Calculated properties

cubic AlAs, Si on the Al site (SiAl), +1 charge state, T$_d$ symmetry / PBEsol at r2SCAN's lattice / Si–As separation averaged over 4 neighbours of the defect's silicon atom (64-site supercell, single-k-point sampling): 2.397 Å